[DFT (r2SCAN)] MnFeB (Ima2, no. 46), (211) slab: γ_surf = 2.4 J/m^2